Calculated properties

Calculations on ZrMoO$_{4}$ (P2/c) with r2SCAN+rVV10 yield a magnetization M of 0.33 μB/atom.
Calculations on Ba$_{5}$Si$_{2}$N$_{6}$ (P2$_{1}$2$_{1}$2$_{1}$) with DD-r2SCANH with spin-orbit coupling yield a DD-r2SCANH minimum direct gap minus fundamental gap of 0.06 eV.
Calculations on orthorhombic BaSi$_{2}$ with r2SCAN+rVV10 yield a G-modulus of 22 GPa and a Young modulus of 55 GPa.
Calculations on the (001) surface of BaEr2Te4 (Pnma) with r2SCAN+rVV10 yield an E$_{surf}$ of 0.65 J m-2.
With DFT-r2SCAN, we obtain for IrGe (001) (Pnma) an E$_{surf}$ of 1.61 J m-2.
Calculations on HfTi$_{2}$N$_{2}$ (105) (Immm) with r2SCAN+rVV10 yield an E$_{surf}$ of 2.48 J m-2.
With r2SCANh, we obtain for BaRh$_{2}$B$_{2}$ (I4/mmm) a magnetization M of 0.00 μB/atom.
Calculations on the (001) surface of GeSeS (P21/c) with DFT-r2SCAN yield an ionization energy of 6.34 eV.